Q: What does DFT-r2SCAN give for Sr3Ru/zirconia (remark: a learned potential made the glass; this method failed a lab check: effective work function on HfO₂)?
A: The Φ_m,eff is 3.56 eV.

Task: estimate the r2SCAN+rVV10 result for orthorhombic phosphorus(010)/tetragonal tin dioxide (100).
Answer: ideal work of separation 0.340 J m-2, closest atomic contact across the interface 3.05 Å and interface dipole barrier -1.43 eV